First-principles data

Calculations on CaAlC2 (P-1) with r2SCAN+rVV10 yield a crystal density of 2.88 g/cm³, an E_compound − E_competing phases of 56 meV atom⁻¹, an atomisation energy per atom of 5.61 eV atom⁻¹ and a density of states at the Fermi energy of 0.03 per eV per atom.

Calculations on LiSi3BO8 (No. 81) with DFT (r2SCAN) yield a crystal density of 2.63 g/cm³, an E_compound − E_competing phases of 67 meV atom⁻¹ and an atomisation energy per atom of 6.21 eV atom⁻¹.

With DFT (r2SCAN), we obtain for Zr2W3B3 (No. 164) a crystal density of 11.54 g/cm³, an E_compound − E_competing phases of 285 meV atom⁻¹, an atomisation energy per atom of 7.07 eV atom⁻¹ and a density of states at the Fermi energy of 0.30 per eV per atom.

Calculations on Sr4ScO5 (No. 164) with DFT (r2SCAN) yield a crystal density of 5.09 g/cm³, an E_compound − E_competing phases of 148 meV atom⁻¹, an atomisation energy per atom of 5.46 eV atom⁻¹ and a density of states at the Fermi energy of 0.20 per eV per atom.

With r2SCAN+rVV10, we obtain for VNi3P3 (No. 62) a crystal density of 6.21 g/cm³, an E_compound − E_competing phases of 83 meV atom⁻¹, an atomisation energy per atom of 4.90 eV atom⁻¹ and a density of states at the Fermi energy of 0.29 per eV per atom.

With r2SCAN+rVV10, we obtain for AgBi2SbO6 (P-1) a crystal density of 8.41 g/cm³, an E_compound − E_competing phases of 17 meV atom⁻¹ and an atomisation energy per atom of 4.12 eV atom⁻¹.

With DFT (r2SCAN), we obtain for ThFe2SnC (No. 63) a crystal density of 9.16 g/cm³, an E_compound − E_competing phases of 108 meV atom⁻¹, an atomisation energy per atom of 5.41 eV atom⁻¹ and a density of states at the Fermi energy of 0.20 per eV per atom.

When BiNbO4 (phase not stated) is measured, the density is 7.297 g/cm³ (from XRD lattice parameters). With DFT (r2SCAN), we obtain for BiNbO4 (Cc) a crystal density of 5.44 g/cm³, an E_compound − E_competing phases of 105 meV atom⁻¹ and an atomisation energy per atom of 5.54 eV atom⁻¹.